Calculated properties

## CuMnO2 in P-1, +2% [100] uniaxial strain
SevenNet-0 (machine-learned potential) results
energy relative to the unstrained cell: 1.837 meV/atom
uniaxial stress, positive in tension: 2.304 GPa

## Hg3SSe2 in P3m1, +2% [0001] uniaxial strain
MACE-MPA-0 (machine-learned potential) results
energy relative to the unstrained cell: 2.017 meV/atom
uniaxial stress, positive in tension: 1.108 GPa